Simulation summary

PBEsol gives CuAu-ordered GaP₀.₅As₀.₅ ((001) plane strained biaxially by +1%) (remark: doubtful) a long-wavelength index of refraction (isotropic average) of 3.531.